Co1 Ni3 Se6 in R3 by DFT-HSE06 -> calculated band gap 0.00 eV
Ba1 Ir1 O6 Sc1 in P312 by DFT-HSE06 -> calculated least direct gap 1.36 eV
La1 O24 P6 Ti4 in P1 by r2SCAN+U -> field gradient Vzz (La) -32.1 ×10²¹ V/m², field gradient's asymmetry (La) 0.06, quadrupole coupling size (La) 160 MHz, highest NQR line (La) 34.2 MHz
Ba1 P2 Pd2 in P4/mmm by DFT-r2SCAN -> absorption of a small sphere in water (400 to 700 nm) 22 μm²/μm³, absorption of a small sphere in water (700 to 1350 nm) 14 μm²/μm³